Simulation summary

Within r²SCAN+rVV10//rev-vdW-DF2, the F-transfer step from adsorbed BF3 to the Ir(100) surface, BF3* → BF2* + F* (remark: the same calculation in rev-vdW-DF2 missed its lab check) is found to have an activation energy from the adsorbed reactant of 0.59 eV and a TS energy vs. gas-phase reactant of 0.28 eV.
Within optB88-vdW//rev-vdW-DF2, the reaction Mo(cyclo[CCHCHCHCHCH])* → Mo* + cyclo[CCHCHCHCHCH]* on Si-terminated Mo5Si3(110) (remark: the same calculation in rev-vdW-DF2 missed its lab check; DFT didn't follow the whole path; the saddle is mainly another motion than the bond's breaking) is found to have an activation energy from the adsorbed reactant of 2.06 eV.
Within rev-vdW-DF2, the reaction Ni(CH2CHCH2)(Cp)* → Ni(CH2CHCH)(Cp)* + H* on Ni-terminated δ-Ni2Si(100) (axes b < a < c) precovered with 4.8 I per nm² (1.05 nm² cell) (remark: this method missed its lab check on clean surfaces' barriers; the barrier may be too high, as the path starts above the reactants' lowest state; the layer rearranges into a higher form than its reference, and a lower one may exist) is found to have an activation energy from the adsorbed reactant of 1.28 eV and a TS energy vs. gas-phase reactant of 0.44 eV.
Within optB88-vdW//rev-vdW-DF2, the dissociation of adsorbed NiCl2 into adsorbed NiCl and Cl on Al/Ni-terminated NiAl(110) at a preadsorbed Ni coverage of 22.4 nm⁻² (0.94 nm² cell) (remark: the same calculation in rev-vdW-DF2 missed its lab check on clean surfaces' barriers; the surface itself rearranges; the layer rearranges into a higher form than its reference, and a lower one may exist; an adsorbed state may be short-lived; the saddle has no imaginary mode on a rigid slab; the program warned about an electronic state; the saddle is mainly another motion than the bond's breaking) is found to have an activation energy from the adsorbed reactant of 0.35 eV.
the reaction N2H4* → NH2NH* + H* on Rh(111) precovered with 2.5 Me-amd per nm² (1.57 nm² cell, Me-amd: N,N'-dimethylacetamidinate) was studied in RPBE//rev-vdW-DF2, where its activation energy from the adsorbed reactant equals 0.96 eV and its E_TS − E(separately adsorbed products) equals 1.05 eV.
Within optB88-vdW//rev-vdW-DF2, SiH4(ads) → SiH3(ads) + H(ads) on Me-amd-precovered (3.1 nm⁻²) Ru(0001) (1.59 nm² cell, Me-amd: N,N'-dimethylacetamidinate) (remark: the same calculation in rev-vdW-DF2 missed its lab check on clean surfaces' barriers; an adsorbed state may be short-lived; it may split as it lands) is found to have an activation energy from the adsorbed reactant of 0.00 eV.
iPr-amd ligand loss from adsorbed Al(iPr-amd)I2, giving AlI2* + iPr-amd* on Al-terminated Ni2Al3(10-11) (iPr-amd: N,N'-diisopropylacetamidinate) was studied in rev-vdW-DF2 (remark: this method missed its lab check; the barrier may be far too high, as the path may not begin at the reactant's lowest pose; only an estimate, as no saddle converged), where its activation energy from the adsorbed reactant equals 1.00 eV and its TS energy vs. gas-phase reactant equals -1.17 eV.
Within r²SCAN+rVV10//rev-vdW-DF2, the surface reaction SiH2Cl2* → SiH2Cl* + Cl* over NiSi(111) (Ni/Si termination) at an iPr-dad coverage of 0.6 per nm² (1.54 nm² cell, iPr-dad: 1,4-diisopropyl-1,4-diazabutadiene) (remark: the same calculation in rev-vdW-DF2 missed its lab check on clean surfaces' barriers; the path may rise further; only an estimate, as no saddle converged) is found to have an activation energy from the adsorbed reactant of 0.10 eV, an E_TS − E(separately adsorbed products) of 1.71 eV and a TS energy vs. gas-phase reactant of -0.37 eV.